When orthorhombic Nb3HfO8 (niobium hafnium oxide) [Pmmm, orthorhombic] (+2% uniaxial strain along [100]) is calculated with DFT (r2SCAN), the lattice constant a is 3.081 Å, the lattice constant b is 6.822 Å, the lattice constant c is 6.889 Å, the density is 6.711 g/cm³, the mean distance to the nearest neighbour is 2.033 Å and the shortest distance from Hf to its first shell of neighbours is 2.062 Å.